211 MAX phase Ti2AlC
functional: HSE06 hybrid DFT
density of states within about 0.2 eV of the Fermi level: 0.246 states/eV per atom